Si in the symmetric tilt Σ3(111)/[1-10] GB of fcc Rh, one solute atom per 0.75 nm² by r2SCAN (remark: this method missed its lab check) → segregation energy at the most stable site, relative to a substitutional site in bulk Rh (negative = favorable segregation) -0.07 eV